Calculated properties

Calculations on hexagonal SiC (space group P-6m2, hexagonal) with PET-OMat-S (machine-learned potential) yield a total energy with respect to the R3m structure of 1318 meV atom⁻¹.